With r2SCAN, we obtain for Ir3Ba2SbO12 [C2] a mean Bader basin volume (Ba) of 27.6 Å³, a mean Bader basin volume (Ir) of 11.3 Å³, a mean Bader basin volume (Sb) of 9.2 Å³ and a mean Bader basin volume (O) of 13.1 Å³.
With r²SCAN+rVV10, we obtain for SrLi2I4 [C2/m] an electron density of states mass of 0.87 m_e, an effective density of conduction states at 300 K of 2e+19 per cm³, a distance to the next conduction band of 0.54 eV, a hole mass of 1.4 m_e, a hole density of states mass of 1.6 m_e and an effective density of valence states at 300 K of 5.2e+19 per cm³.
With r2SCAN, we obtain for iron palladium [Pmma] a volume of 13.8 Å³ per atom.
With r²SCAN+rVV10, we obtain for SbClF8 [P-1] an electron density of states mass of 2.9 m_e, an effective density of conduction states at 300 K of 1.2e+20 per cm³, a distance to the next conduction band of 0.05 eV, a hole mass of 28 m_e, a hole density of states mass of 23 m_e and an effective density of valence states at 300 K of 2.7e+21 per cm³.
Calculations on Rb2SiTe2S [P-1] with r²SCAN+rVV10 yield an electron density of states mass of 1.1 m_e, an effective density of conduction states at 300 K of 2.9e+19 per cm³, a distance to the next conduction band of 0.40 eV, a hole mass of 2.0 m_e, a hole density of states mass of 2.3 m_e and an effective density of valence states at 300 K of 8.6e+19 per cm³.
Calculations on Mo3P4O16 [P21/c] with r²SCAN+U yield a mean Bader charge (Mo) of 2.50 e, a mean Bader charge (P) of 3.91 e and a mean Bader charge (O) of -1.45 e.
Calculations on Sc2CaS4 [Pnma] with r2SCAN yield a mean electron mass of 0.70 electron masses.
With r²SCAN+rVV10, we obtain for Cs2KTaPo4 [I-42m] an energy of formation of -0.72 eV per atom.